Simulation summary

| compound | symmetry | system | theory | remark | result |
|---|---|---|---|---|---|
| rocksalt indium phosphide | Fm3̄m | (110) face, 9.8 Å thick layer | PBE+SOC | - | density of states within about 0.2 eV of the Fermi energy 0.533 states/eV per atom |
| LiAu3 | Pm-3m | (111) surface, 9.2 Å film | revPBE | doubtful | density of states within about 0.2 eV of the Fermi energy 0.301 states/eV per atom |
| GeSiC | P3m1 | (112̄0) face, 5.0 Å thick layer | DFT-PBEsol | - | density of states within about 0.2 eV of the Fermi energy 0.455 states/eV per atom |
| WMoC | P3m1 | - | WC | - | density of states within about 0.2 eV of the Fermi energy 0.456 states/eV per atom; ⟨v_F⟩ 6.662 10⁵ m/s |
| FeB-type zirconium monosilicide | - | - | DFT-PBEsol | - | density of states within about 0.2 eV of the Fermi energy 0.257 states/eV per atom |
| TaNbN | P4/nmm | (100) surface, 4.7 Å film | DFT-PBE | - | density of states within about 0.2 eV of the Fermi energy 0.784 states/eV per atom |
| Ga₂Al₂N₃As | Cm | - | r²SCAN+SOC | - | density of states within about 0.2 eV of the Fermi energy 0.046 states/eV per atom |
| vanadium dioxide(R) | - | (100) face, 11.3 Å thick layer | DFT-PBE | - | density of states within about 0.2 eV of the Fermi energy 0.649 states/eV per atom |